Simulation summary

Crystal; Space group; Case; Theory; Remark; Result
a-In–Ga–Zn–O with cation ratio In:Ga:Zn = 2:3:1; -; "In atom (neighbours O at 2.07, 2.13, 2.13, 2.19 and 2.48 Å; nearest metal Ga at 3.09 Å; 4.04 Å from the defect) at an O vacancy holding two H (charge +1; as H2; the missing O was bonded to 1 In, 2 Ga and 1 Zn; nearest metals Ga at 2.1 Å, Ga at 2.3 Å, In at 2.4 Å, Zn at 2.8 Å and Ga at 3.4 Å)"; DFT-r2SCAN; "a learned potential made the glass; this form is never the stable one in HSE06"; "net s spin on the atom (in its PAW sphere) 0.003 electrons; net p spin on the atom (in its PAW sphere) 0.000 electrons; net d spin on the atom (in its PAW sphere) 0.000 electrons"
O2 adsorbed on a bare TiSi2 (C54) (001) slab; -; coverage 0.64 per nm², reacted: split into 2 × O (on Si and Ti), 1 O-O bond opened; rev-vdW-DF2; "not checked against measurements; the thin slab distorts; the surface is metastable, as it has a lower form; other products may be lower"; reactive adsorption energy from the gas (negative if exothermic) -8.04 eV
ruthenium monoaluminide; No. 221; diffusion of interstitial carbon; RPBE on rescaled r²SCAN geometries; not checked against measurements; "migration barrier for diffusion in three dimensions (without zero-point energy) 1.54 eV; migration barrier for diffusion in three dimensions (with zero-point energy from r2SCAN) 1.51 eV"
gas-phase DEA reaction LaI2(OH) + e⁻ → LaI(OH) + I⁻; -; -; ωB97M-V//ωB97X-D3(BJ); not checked against measurements; thermochemical threshold energy at 0 K 1.02 eV
perovskite SrTiO3 with 1 Ti for Sr and 1 Sr vacancy in 8 formula units; -; lowest arrangement found, stress-free, space group P1, pseudocubic axes a ≤ b ≤ c; PBEsol on r²SCAN+rVV10 geometries; "not checked against measurements; functionals give different space groups"; "mean Born effective charge of Sr along a 2.52 e; mean Born effective charge of Sr along b 2.54 e; mean Born effective charge of Sr along c 2.63 e; mean Born effective charge of Ti along a 6.18 e; mean Born effective charge of Ti along b 6.39 e; mean Born effective charge of Ti along c 5.20 e"
H diffusion toward the bulk at the Cu(111) surface; -; the most weakly bound atom of an adsorbed layer of 9.9 H atoms/nm² (5 per cell), with the others left on the surface, from its most stable site on the surface to that up to 2.15 Å deep, no tunneling; rev-vdW-DF2 + harmonic transition-state theory; "not checked against measurements; the saddle leads to a state with another adatom moved"; "log10 of the rate constant in s⁻¹ (200 °C) 4.3; log10 of the rate constant in s⁻¹ (300 °C) 5.8; log10 of the rate constant in s⁻¹ (400 °C) 6.9"
surface reaction PF(ads) → F(ads) + P(ads) on Co/Si-terminated CoSi(100); -; -; rev-vdW-DF2; not checked against measurements; reaction energy (each species adsorbed separately) -1.05 eV
gas-phase reaction MoCl5 + cyclo[NHSiH2NHSiH2] → Mo(cyclo[NSiH2NHSiH2])Cl4 + HCl; -; "second reactant: a molecular model of a silazane ring of two Si; surface modeled: silicon nitride"; ωB97X-D3(BJ); -; "Mo-N distance (new bond in the first product) 1.81 Å; Mo-N Mayer bond order (new bond in the first product) 1.24; Hirshfeld charge on the Mo in the first product 0.71 e; H-Cl distance (new bond in the second product) 1.28 Å; H-Cl Mayer bond order (new bond in the second product) 0.99"
HfO2; Pca21; K migration by the interstitial mechanism, path: the lowest for long-range travel along one line, charge +1; DFT-HSE06; "a rival form or path lies close; not checked against measurements"; "migration volume (positive if pressure raises the barrier) 2.2 Å³; slope of the migration barrier with tensile biaxial strain in the (001) plane 69 meV/%; slope of the migration barrier with tensile strain under uniaxial stress along [100] 49 meV/%"
niobium disilicide; No. 180; freestanding 0.44-nm-thick (0001)-oriented thin film, 2 atomic layers, 300 K, current along [11-20]; PBEsol + non-self-consistent spin-orbit coupling on rescaled r²SCAN geometries; not checked against measurements; "ballistic conductance per width (Fermi level shifted by -0.2 eV) 3.25 G₀/nm; ballistic conductance per width (Fermi level shifted by -0.1 eV) 3.36 G₀/nm; ballistic conductance per width (Fermi level shifted by +0.1 eV) 3.52 G₀/nm; ballistic conductance per width (Fermi level shifted by +0.2 eV) 3.20 G₀/nm"
alpha-quartz silicon(IV) oxide; No. 154; (Sn(Si) + C(O)) complex, charge -1, spin 1/2, about C1 symmetry, nucleus: O with 1 Si at 1.58 Å and 1 Sn at 1.96 Å, 3.31 Å from the atom with the most spin; DD-PBE0 on HSE06 geometries; -; "isotropic ¹⁷O hyperfine coupling a -9.05 MHz; axial ¹⁷O hyperfine coupling b (A∥ = a + 2b) -1.91 MHz; quadrupole coupling eQVzz/h of ¹⁷O -4.87 MHz; net spin on the atom (in its Voronoi cell) 0.012 electrons"
fcc-Cu(111)/bcc-Nb(110) (4 ML)/fcc-Cu(111) junction; -; listed from the bottom up, matched at 14:10:14 surface cells, strained by up to 2.1%, each crystal's close-packed rows turned from the last one's by 9° then 9°, the two leads aligned; DFT-r2SCAN; an idealized interface; "interlayer spacing (between the Nb and the upper Cu) 2.34 Å; shortest Nb-Cu distance (between the Nb and the upper Cu) 2.53 Å"
Chevrel-phase Mo3Te4; -; r2SCAN structure; DFT-HSE06; "its Fermi surface is small, so slight doping could change this greatly; this method found a gap on its coarse mesh, which may be false"; "ballistic conductance per area (across the (0001) plane) 0.0347 ×10¹⁵ S/m²; ballistic conductance per area (across the (10-10) plane) 0.0519 ×10¹⁵ S/m²; ballistic conductance per area (across the (11-20) plane) 0.0511 ×10¹⁵ S/m²; ballistic conductance per area (across the (10-11) plane) 0.0433 ×10¹⁵ S/m²"
gaseous Mo(CO)(PMe3)⁻; -; doublet, anion of: carbonyl(trimethylphosphine)molybdenum; ωB97X-D3(BJ); a ground state's spin is unsure; "Mo-C distance (center to ligand) 1.843 Å; Mo-P distance 2.321 Å; C-Mo-P angle 77 degrees"
SiC; P63mc; In on Si's site at the Si core of the basal 30° Shockley partial, 4H polytype, Burgers vector 1/3⟨1-100⟩, line along ⟨11-20⟩, glide plane (0001), core structure: glide set, with its core atoms paired along the line, one defect per 12.3 Å of line; DFT-r2SCAN; -; "distance from In to its nearest atom (at the core, charge -1) 2.15 Å; Löwdin charge of In (at the core, charge -1) 0.72 e; distance of its best site from the core's centre (charge -1) 2.7 Å; excess Voronoi volume of its best site in the clean core (charge -1) 4.3 %"
an O dangling bond (backed by one Ge) with added H near the interface of GeO2 on Ge(001) (model 2); -; 4.3 Å into the amorphous GeO2 from interface 2; DFT-r2SCAN; "one site in one model; this method missed its lab check"; "O-H bond length (charge state 0) 0.975 Å; harmonic O-H stretch wavenumber (charge state 0) 3548 cm-1; anharmonic O-H stretch wavenumber (charge state 0) 3302 cm-1; harmonic O-D stretch wavenumber (charge state 0) 2583 cm-1; anharmonic O-D stretch wavenumber (charge state 0) 2454 cm-1"
elemental silicon-I; -; Y(i), charge +2, spin 1/2, about C3v symmetry, nucleus: Y with 10 Si at 2.55 to 2.87 Å, part of the defect and with the most spin; DD-PBE0 on HSE06 geometries; -; net spin on the atom (in its Voronoi cell) 0.167 electrons
BCl3 adsorbed on the Rh(111) surface; -; -; detailed balance with unit sticking on r²SCAN+rVV10//rev-vdW-DF2; "the same calculation in rev-vdW-DF2 missed its lab check on binding energies; the slab's lower magnetic state isn't used"; "log10 of the desorption rate constant in s⁻¹ (200 °C) -1.9; log10 of the desorption rate constant in s⁻¹ (300 °C) 1.2; log10 of the desorption rate constant in s⁻¹ (400 °C) 3.4"
single gas-phase pair of neutral Zn and As atoms; -; lowest electronic state found, classical scattering by the repulsive part of the potential, by centre-of-mass energy; scalar-relativistic Hartree-Fock; not checked against measurements; "momentum-transfer cross section (at 100 eV) 3.69 Å²; momentum-transfer cross section (at 300 eV) 2.33 Å²; momentum-transfer cross section (at 1000 eV) 1.30 Å²; momentum-transfer cross section (at 3000 eV) 0.662 Å²"
the aqueous equilibrium [AsO2(HO2)(OH)]⁻ ⇌ [AsO3(HO2)]²⁻ + H⁺; -; ligand, in any protonation state: peroxide; ωB97M-V/C-PCM//B3LYP-D4 with no outer waters and a literature proton hydration energy; the same calculation in ωB97M-V/SMD missed its lab check; pKa at 25 °C 14.2
monocation [RuO2(OH)(H2O)2]⁺ in water solution; -; trigonal bipyramidal, singlet; ωB97M-V/SMD//B3LYP-D4 with no outer waters; a closed shell was kept, though an open one is lower; "Wiberg bond order from Ru to oxo 1.52; Wiberg bond order from Ru to hydroxide 0.75; lowest Wiberg bond order from Ru to water 0.32; highest Wiberg bond order from Ru to water 0.34"
a-In–Ga–Zn–O with cation ratio In:Ga:Zn = 1:2:1; -; O atom (bonded to 4 Ga at 1.93 to 2.33 Å), defect-free, quenched sample 1; HSE06 on r²SCAN geometries; "such values missed their lab check; a learned potential made the glass"; quadrupole coupling C_Q of ¹⁷O 3.22 MHz
single Ru atom inserted into the a-Si:H network at 10 at.% H; -; mean over cells' lowest sites; HSE06 on r²SCAN geometries; "not checked against measurements; a learned potential made the glass; an electronic state is unsure"; transition level above valence band (0/-1) 0.93 eV
non-crystalline Al2O3 with 7.2 surface OH groups per square nanometer; -; reaction O-H* + TiCl4 → O-TiCl3* + HCl, 1.11 nm² cell; rev-vdW-DF2//r²SCAN+rVV10; "r2SCAN+rVV10 missed its lab check on barriers; one patch of a glass that a learned potential made; other bonds change too; the slab has a lower form"; "activation barrier (from the adsorbed state) 0.54 eV; transition-state energy (relative to the separated reactants) -0.73 eV"